DFT results

According to r2SCAN+U, PaCr2CuO8 [No. 119] has a nearest neighbours (Cr–O) of 1.67 Å, a nearest neighbours (Pa–O) of 2.12 Å and a nearest neighbours (Cu–O) of 2.20 Å.